{"formula": "free-standing (001) slab of monoclinic (P21/c) ZrO2 with 6 cation layers", "case": "2×1 cell, bare faces, 2 nitrogen in place of oxygen and 1 oxygen vacancy per 54 Å² cell, dopants in the second cation layer", "xc": "r2SCAN on r2SCAN+rVV10 geometries", "remark": "not checked against measurements; includes a move of the O vacancy to the surface", "dopant solution energy referenced to NH3 (taken up) and H2O (released) [eV per N]": 2.903, "vacuum-level step change ΔΔE_vac (doped minus undoped, dopant side minus opposite side) [eV]": -1.24}